Computed values

Calculations on a W interstitial in monoclinic HfO₂ (space group #14) (charge -3, spin 1/2, about C1 symmetry, nucleus: O with 3 Hf at 2.01 to 2.15 Å, 3.14 Å from the atom with the most spin) with HSE06 hybrid DFT (remark: this charge is never the stable one) yield a ¹⁷O HFC principal value A_ii (lowest in magnitude) of -12.6 MHz, a ¹⁷O principal hyperfine coupling constant (middle by magnitude) of -12.8 MHz, a ¹⁷O A-tensor eigenvalue of largest magnitude of -28.6 MHz and an A_iso^core(¹⁷O) of 4.16 MHz. Calculations on Zr on the Al site in corundum (Al₂O₃) (charge 0, spin 1/2, about C1 symmetry, nucleus: O with 3 Al at 1.83 to 1.99 Å and 1 Zr at 2.19 Å, 2.19 Å from the atom with the most spin) with HSE06 hybrid DFT yield a ¹⁷O HFC principal value A_ii (lowest in magnitude) of -2.90 MHz, a ¹⁷O principal hyperfine coupling constant (middle by magnitude) of -3.25 MHz, a ¹⁷O A-tensor eigenvalue of largest magnitude of -12.9 MHz and an A_iso^core(¹⁷O) of 1.43 MHz. With HSE06 hybrid DFT, we obtain for Ga on Si's site next to N on O's site in alpha-quartz SiO2 (space group P3221) (charge 0, spin 1, about C1 symmetry, nucleus: O with 2 Si at 1.59 to 1.63 Å, 2.7 Å from the atom with the most spin) a ¹⁷O HFC principal value A_ii (lowest in magnitude) of -1.62 MHz, a ¹⁷O principal hyperfine coupling constant (middle by magnitude) of -2.16 MHz, a ¹⁷O A-tensor eigenvalue of largest magnitude of -5.29 MHz and an A_iso^core(¹⁷O) of 0.95 MHz.